- Zn3AuSr (No. 107): r2SCAN ΔEf -0.4 eV/atom
- Ga3AlY2La2 (No. 115): HSE06 (remark: doubtful: it includes the strain energy of another functional's geometry) ΔEf -0.6 eV/atom
- Co2LaSiP (No. 107): MACE-MPA-0 (machine-learned potential) ΔEf -0.9 eV/atom
- Ag2MgSiS4 (No. 121): r²SCAN+D4 (remark: doubtful: it includes the strain energy of another functional's geometry) ΔEf -0.8 eV/atom
- Mo2STe3 (No. 31), 2D form, 1L nanosheet: PET-OMat-S (machine-learned potential) (remark: doubtful: it includes the strain energy of another functional's geometry) ΔEf -0.4 eV/atom
- Tl2ReBr6 (C2/m): SCAN (remark: not the ground state; doubtful: it includes the strain energy of another functional's geometry) ΔEf -0.8 eV/atom
- Cu2Fe2Co2SnGe3 (Pmm2): r2SCAN (remark: doubtful) ΔEf 0.0 eV/atom
- ZrI2Cl (No. 38): LDA (remark: doubtful: it includes the strain energy of another functional's geometry) ΔEf -1.5 eV/atom
- ZnSr2Ba2 (No. 139): SOGGA (remark: doubtful: it includes the strain energy of another functional's geometry) ΔEf 0.0 eV/atom
- IrV2Ti (No. 40): r²SCAN+SOC (remark: doubtful: it includes the strain energy of another functional's geometry) ΔEf -0.6 eV/atom
- IrPdGe2 (Pmn21): PET-OMAD-S (machine-learned potential) ΔEf -0.5 eV/atom
- CaSrBa2S4 (No. 10): r2SCAN ΔEf -2.4 eV/atom
- Mg2Ge2SbAs2P (No. 5): PBEsol ΔEf -0.2 eV/atom
- WTaS4 (No. 59), 2D form, 1L nanosheet: MS-PBEl (remark: doubtful: it includes the strain energy of another functional's geometry) ΔEf -0.8 eV/atom
- Ba6PN2 (C2/m): r2SCAN ΔEf -0.7 eV/atom
- V2Zn3O8 (No. 64): HSE06 (remark: doubtful: it includes the strain energy of another functional's geometry) ΔEf -2.0 eV/atom
- CuAg3Co3 (No. 160): r2SCAN ΔEf 0.3 eV/atom
- LaNa2SbTe4 (No. 10): r2SCAN ΔEf -1.1 eV/atom
- Zn2CuPt9 (No. 123): rev-vdW-DF2 (remark: doubtful: it includes the strain energy of another functional's geometry) ΔEf -0.2 eV/atom
- VPbBaO4 (No. 63): HSE06 (remark: doubtful: it includes the strain energy of another functional's geometry) ΔEf -2.2 eV/atom
- BiCu2SbS2F4 (No. 38): PET-MAD-S 1.6 (machine-learned potential) ΔEf -1.4 eV/atom
- TaPt3TeSe7 (No. 6), 2D form, 1L nanosheet: r²SCAN+D3(BJ) ΔEf -0.4 eV/atom
- YSc4N5 (C2/m): r2SCAN ΔEf -2.1 eV/atom
- Cu3ZnO4 (No. 221): vdW-DF-C09 ΔEf -1.0 eV/atom
- PtPdLu2Si2 (No. 7): PBEsol (remark: doubtful: it relaxed to a cell whose proportions differ from the given one's by over 8%) ΔEf -1.0 eV/atom
- Au2Sc3Mg (No. 123): r2SCAN ΔEf -0.6 eV/atom
- Zr2Hf3S2Se8 (No. 8), 2D form, 1L nanosheet: rVV10 ΔEf -1.3 eV/atom
- Ni4ScMg3 (No. 123): r²SCAN+rVV10 ΔEf -0.2 eV/atom
- AgCs2As (No. 63): r2SCAN ΔEf -0.5 eV/atom
- HgSnS2 (No. 166): PET-OMAD-S (machine-learned potential) ΔEf -0.3 eV/atom
- AgPSe (No. 62): MS-PBEl (remark: doubtful: it includes the strain energy of another functional's geometry) ΔEf 0.0 eV/atom
- Cu2Ru3TaTi4 (No. 160): PBEsol ΔEf -0.4 eV/atom